First-principles data

compound; space group; case; functional; remark; total magnetization of the cell [μ_B]
PtInAgO4; Imma; substitutional Pb impurity at the In site, 1 in 4; HSE06 hybrid DFT; doubtful; 1